Calculated properties

With r2SCAN+rVV10, we obtain for AlSr3Na3As4 [P6_3mc, no. 186] a distance to the next valence band of 0.14 eV.
Calculations on mercury indium sulfide [Fd-3m, no. 227] with DFT-r2SCAN yield a distance to the next valence band of 0.00 eV.
With r2SCAN+rVV10, we obtain for BiCeLiS4 [Imma, no. 74] a distance to the next valence band of 0.01 eV.
Calculations on C13H10F3N3O2 [P-1] with r2SCAN+rVV10 yield a distance to the next valence band of 0.11 eV.
With r2SCAN+rVV10, we obtain for CH2ClHgN5 [P21/c] a distance to the next valence band of 0.00 eV.
Calculations on Sc2GeO5 [C2/c, no. 15] with DFT-r2SCAN yield a distance to the next valence band of 0.00 eV.
Calculations on Sr4Hf3O10 [I4/mmm] with DFT-r2SCAN yield a distance to the next valence band of 0.00 eV.
With DFT-r2SCAN, we obtain for Al2CaSe2S2 [Cccm, no. 66] a distance to the next valence band of 0.12 eV.
With DFT-r2SCAN, we obtain for ScAgF4 [Cmmm, no. 65] a distance to the next valence band of 0.24 eV.
Calculations on Al2Na7Sb5 [P2_1/m, no. 11] with r2SCAN+rVV10 yield a distance to the next valence band of 0.28 eV.
Calculations on ScBa2O3Br [P4/nmm, no. 129] with DFT-r2SCAN yield a distance to the next valence band of 0.00 eV.
Calculations on zircon-type scandium phosphate [I4_1/amd, no. 141] with DFT-r2SCAN yield a distance to the next valence band of 0.15 eV.
With DFT-r2SCAN, we obtain for SrBa4H10 [R-3m, no. 166] a distance to the next valence band of 0.38 eV.
With r2SCAN+rVV10, we obtain for HfK2Se3 [C2/m, no. 12] a distance to the next valence band of 0.00 eV.
Calculations on beta-bismuth tantalate with DFT-r2SCAN yield a distance to the next valence band of 0.23 eV.
Calculations on Sr2SeAt2 [P-3m1, no. 164] with r2SCAN+rVV10 yield a distance to the next valence band of 0.00 eV.
Calculations on Na4BeP2 [R-3m] with DFT-r2SCAN yield a distance to the next valence band of 0.00 eV.
Calculations on Sr2Sb2S5 [Ima2, no. 46] with r2SCAN+rVV10 yield a distance to the next valence band of 0.90 eV.
Calculations on Tl2AsF5 [Cmcm, no. 63] with r2SCAN+rVV10 yield a distance to the next valence band of 0.04 eV.
With DFT-r2SCAN, we obtain for CdBeSe2 [I-42d] a distance to the next valence band of 0.03 eV.
With r2SCAN+rVV10, we obtain for Ba3OSeS [P21/m] a distance to the next valence band of 0.02 eV.
Calculations on C20H10F6 [C2/c, no. 15] with r2SCAN+rVV10 yield a distance to the next valence band of 0.00 eV.
Calculations on YBS3 [P21/c] with DFT-r2SCAN yield a distance to the next valence band of 0.05 eV.
With r2SCAN+rVV10, we obtain for PtSBr2 [P-1, no. 2] a distance to the next valence band of 0.04 eV.
With DFT-r2SCAN, we obtain for Ba3P6O6N8 [P-3, no. 147] a distance to the next valence band of 0.78 eV.
Calculations on C8H14S4 [P-1] with r2SCAN+rVV10 yield a distance to the next valence band of 0.00 eV.
With r2SCAN+rVV10, we obtain for α-NaFeO2-type potassium bismuth sulfide a distance to the next valence band of 0.59 eV.
With r2SCAN+rVV10, we obtain for Tl2SnBr6 [I4/m] a distance to the next valence band of 0.23 eV.
With r2SCAN+rVV10, we obtain for MgCuLaTe3 [P2_1/m, no. 11] a distance to the next valence band of 0.20 eV.
With DFT-r2SCAN, we obtain for AgIn(SO4)2 [C2/m] a distance to the next valence band of 0.16 eV.
With r2SCAN+rVV10, we obtain for AuKBr4 [P2_1/c, no. 14] a distance to the next valence band of 0.06 eV.
With DFT-r2SCAN, we obtain for PbSrRb2F6 [Fm-3m, no. 225] a distance to the next valence band of 2.28 eV.